[DFT-PBE] Mo4SSe7 (space group P3m1), (0001) in-plane biaxial strain of +1%, no out-of-plane cell relaxation (remark: doubtful): mean electron effective mass = 0.71 m_e
[DFT-PBEsol] GeSi9 (space group I-4m2): mean electron effective mass = 0.26 m_e
[PBE+D3] ZnMgSe2 (space group R3m): mean electron effective mass = 0.13 m_e
[DFT-PBEsol] NaN3 (space group C2/m), 1.5 GPa: mean electron effective mass = 1.02 m_e
[PBE+D3] Cd2SSe (space group R3m), +1.5% biaxial strain in the (0001) plane, other dimensions held: mean electron effective mass = 0.07 m_e
[DFT-PBEsol] NbTaO5 (space group C2/m), uniaxial strain ∥ [010]: -3.6%: mean electron effective mass = 0.67 m_e
[DFT-PBE] Cs3LuI3Br3 (space group R3m), at 1 GPa: mean electron effective mass = 0.54 m_e
[LAK] spinel CaY2S4: mean electron effective mass = 0.55 m_e
[TPSS] PbHfCa2O6 (space group P4/mmm): mean electron effective mass = 0.22 m_e
[DFT-PBEsol] AlGaLa2O6 (space group P4/mmm): mean electron effective mass = 0.54 m_e
[PBE+D3(BJ)] tetragonal LiH2N: mean electron effective mass = 0.56 m_e
[DFT-PBE] Nb2LiNaO6 (space group R3): mean electron effective mass = 1.52 m_e
[rev-vdW-DF2] Ge4SSeTe2, two-dimensional (2D) nanosheet, in-plane εxx = εyy = +3%: mean electron effective mass = 0.26 m_e
[DFT-PBEsol] Cd2Ta2O7 (space group Fd-3m), +3% biaxial strain in the (110) plane: mean electron effective mass = 0.30 m_e
[DFT (LDA)] MoW3S4Se4 (space group Pm), uniaxial strain ∥ [010]: -0.75% (remark: doubtful): mean electron effective mass = 0.60 m_e
[mBJ] Sc2BiAlO6 (space group Cm): mean electron effective mass = 1.12 m_e